Simulation summary

According to r²SCAN, neutral Ti on the Ta site in Ti$_5$TaIr$_2$ intermetallic in P$\bar{4}$m2 (32-site supercell) has a density of states within about 0.4 eV of the Fermi level of 1.123 states/eV per atom.

At the r²SCAN level, the (110) surface of MoPd8 in I4/mmm (11.6 Å film) shows a mean distance to the nearest neighbour of 2.686 Å, a distance between the film's outermost nuclei of 9.668 Å and a shortest distance between two atoms of 2.655 Å.

At the HSE12s level, LaMo$_{11}$Ir$_4$ intermetallic in P1 (two widely spaced dopants) (remark: doubtful: the cells may differ in a second way, such as a distortion that only some of them made, so their differences needn't come from the stated change) shows a density of states within about 0.4 eV of the Fermi level of 0.776 states/eV per atom.

According to vdW-DF3-opt2, a neutral vacancy on the Te sublattice (site 2 of 4) in a sheet of Sb$_6$SeTe$_8$ (30-site supercell) has an ionization energy of 5.04 eV.

According to MS2, Sc$_3$PdPt$_2$Sn$_3$ intermetallic in P$\bar{6}$2m has a formation energy of -1.05 eV/atom.

At the PET-OMat-S (machine-learned potential) level, a (010)-oriented surface of Sr$_2$IrAuIn$_4$ intermetallic in Amm2 (film 6.7 angstroms in thickness) shows a surface energy of 0.72 J/m2.

At the r2SCAN+SOC level, a (001)-oriented surface of La$_8$Al$_2$Ge (lanthanum aluminum germanide) in C2/m (film 6.7 angstroms in thickness) shows a density of states within about 0.2 eV of the Fermi level of 1.086 states/eV per atom.

According to GGA-PBEsol, neutral Zr on the Ir site in Zr$_3$IrN (zirconium iridium nitride) in Cmcm (30-site supercell) has a density of states within about 0.4 eV of the Fermi level of 0.671 states/eV per atom.

At the HSE level, a neutral vacancy on the Zr sublattice in ZrRh$_2$Cu intermetallic in P4/mmm (32-site supercell, all Δμ = 0 relative to the elemental phases) (remark: doubtful: it includes the strain energy of another functional's geometry) shows a formation energy of 5.92 eV.

At the GGA-PBEsol level, Sc$_{15}$MoN$_{16}$ (scandium molybdenum nitride) in Im$\bar{3}$m shows a density of states within about 0.4 eV of the Fermi level of 0.194 states/eV per atom.

According to HSE12s, Ta$_7$Mo intermetallic in P2/m has a density of states within about 0.4 eV of the Fermi level of 0.978 states/eV per atom.

At the SCAN level, B3PAsSb in Cm shows a calculated smallest direct gap of 1.277 eV.